First-principles data

The zirconium–titanium complex (Zr_Al–Ti_Al) in wurtzite aluminium nitride (charge -2, atom: Zr with 5 N at 2.09 to 2.62 Å and 1 Ti at 2.60 Å, part of the defect) was studied in r²SCAN ΔSCF (remark: such values missed their lab check, which had only other elements), where its core-level Zr 3d binding-energy shift (relative to Zr on Al's site at charge +1) equals -4.80 eV, its initial-state part of the Zr 3d shift (relative to Zr on Al's site at charge +1) equals -3.99 eV and its final-state (screening) part of the Zr 3d shift (relative to Zr on Al's site at charge +1) equals -0.81 eV.
A Zr atom (bonded to 6 O at 2.07 to 2.33 Å and 1 N at 2.35 Å; bonded to the added N; 3.0 Å into the monoclinic ZrO2(010) from the electrode's outer plane) at N on O's site (0.7 Å outside the electrode's outer plane) in a stack of TiN(001)/monoclinic ZrO2(010)/TiN(001) capacitor with excess oxygen (5.5 atoms/nm²) was studied in r²SCAN ΔSCF (remark: atoms' shifts narrowly missed their lab check; one small model of the interface; includes a wider rearrangement of the stack; atoms move off their sites; without the defect, a final state screened by an electron from the metal, up to 1 eV under the poorly screened one; a final state screened by an electron from the metal, up to 1 eV under the poorly screened one), where its core-level Zr 3d binding-energy shift (relative to the same atom without the defect) equals 0.10 eV.